gaseous HfI(NMe2)3, name: tris(dimethylamido)iodohafnium by binary-encounter-Bethe (BEB) theory on Hartree-Fock orbitals with an ωB97M-V threshold (remark: not checked against measurements; Hartree-Fock's electronic state may differ from DFT's) => electron-impact total ionization cross section (TICS) at 70 eV 32.4 Å², electron-impact total ionization cross section (TICS) at 100 eV 31.3 Å², electron-impact total ionization cross section (TICS) at 200 eV 24.5 Å², electron-impact total ionization cross section (TICS) at 500 eV 14.3 Å², electron-impact total ionization cross section (TICS) at 1000 eV 8.62 Å²
orthorhombic HfO2 (space group Pca21), point defect Na_Hf by DD-RSH-CAM => shortest Na–O bond length, q = +1 2.06 Å, Δr(Na) from the lattice site, q = +1 0.37 Å, shortest Na–O bond length, q = 0 2.06 Å, Δr(Na) from the lattice site, q = 0 0.29 Å, shortest Na–O bond length, q = -1 2.05 Å, Δr(Na) from the lattice site, q = -1 0.25 Å
clean TiN(100) surface, tricarbonyl(2,3-dimethylbutadiene)ruthenium adsorbed, slab cell with a surface area of 1.16 nm² by r2SCAN+rVV10 => adsorption-induced change in cell dipole moment, positive with the positive end outward -0.33 e Å, change in work function upon adsorption 0.48 eV, zero-point energy (ZPE) contribution to the adsorption energy -0.01 eV, ΔS_ads (harmonic, 250 °C, 1 bar) -240 J/(mol K)
the gas-phase dissociation GeF2Cl⁻ → GeF2⁻ + Cl by ωB97M-V//ωB97X-D3(BJ) (remark: not checked against measurements) => E_diss at 0 K 4.70 eV
polar orthorhombic (Pca21) HfO2 with Ta on 6.25% of the cation sites and N on 3.12% of the anion sites, stress-free, one quasi-random Hf30Ta2O62N2 cell, uniform polarization reversal with oxygen crossing the cation planes, through Pbcm by r2SCAN+rVV10 => transition-state cell volume normalized per cation site 32.32 Å3, computed band gap (at the transition state) 4.0 eV
Si40O40N18C10H14 model of amorphous SiOCN with 11 at.% hydrogen, reaction Si-N + HF → Si-F + H-N of one molecule with one Si-N bond, for cleavage of one 1.73 Å bond selected for low transition-state energy, the Si under attack bound to 2 O, 1 N and 1 C, the leaving N to 3 Si at 107° and 135° from the bond by r2SCAN+rVV10 (remark: this method missed its lab check on reaction energies; the glass is a bond-switching model; the attacked bond doesn't fully break) => reaction free energy ΔG (T = 25 °C, p = 1 bar for each gas) 0.36 eV, reaction free energy ΔG (T = 400 °C, p = 1 bar for each gas) 0.95 eV, reaction free energy ΔG (T = 900 °C, p = 1 bar for each gas) 1.72 eV
elementary step SiFI2* → SiFI* + I* on the Ni-terminated (100) surface of δ-Ni2Si (axes b < a < c) by harmonic transition-state theory on r2SCAN+rVV10//rev-vdW-DF2 (remark: the same calculation in rev-vdW-DF2 missed its lab check on barriers; an adsorbate has partly split; no saddle, as the path falls straight to the products) => log10 k_b (s⁻¹ per site, unit coverages) at 300 °C 4.9
gas-phase reaction CdEt2 → CdHEt + C2H4 by CCSD(T)//PBE0-D3(BJ) (remark: not checked against measurements) => ΔH‡ (298 K), one step 213.3 kJ/mol
GaAs, point defect Ru_Ga, defect charge of +1 by GGA-PBEsol (remark: from a small supercell, whose images affect the defect strongly) => Ru–As distance to the 4 nearest As neighbors 2.36 Å, harmonic ruthenium–arsenic stretch constant for the 4 closest arsenic atoms 9.5 eV/Å²
amorphous SiO2 with 4.1 OH per nm², band of the rock of CH3 bonded to N (the 2nd highest in wavenumber of 3 such; 3 modes per cell) at the reacting site before the step O-H* + O-Hf(C5H5)(NMe2)2* → (O)2Hf(C5H5)(NMe2)* + HNMe2 (earlier: HfCp(NMe2)3 binds at O-H and loses NMe2 as HNMe2), 1.5 nm² cell by r2SCAN+rVV10 (remark: such values missed their lab check in r2SCAN+rVV10; one small patch, and a learned potential made the glass) => intensity-weighted band center in the harmonic approximation 1157 cm^-1, harmonic freq. (deuterated, H → D) 984 cm^-1
short-circuited Rh/BaTiO3/Rh heterostructure (tetragonal P4mm film, all layers (001)-oriented), 17 cation planes thick, ending in TiO2, fcc Rh strained to fit the film, abrupt single-domain model by TASK on r2SCAN+rVV10 geometries (remark: the same calculation in HSE06 missed its lab check; carriers spilled into the film in r2SCAN+rVV10, so barriers and fields reflect a pinned band edge, not the interface) => Φ_n (P pointing away from the interface) 0.46 eV, electron barrier height for polarization directed toward the interface -0.31 eV, p-type SBH (polarization away from the interface) 2.14 eV, p-type Schottky barrier with polarisation pointing towards the interface 2.92 eV
bare Ru(0001), surface Ru atom (bonded to H and 9 Ru; level with the adsorbate-free surface's top heavy atom) beside intact adsorbed Hf(NEtMe)4, coverage 0.63 per nm² by r2SCAN+rVV10 => bond length d(Ru-H) 2.07 Å, lower end of the Ru–Ru bond-length range 2.55 Å, longest Ru–Ru bond length 2.75 Å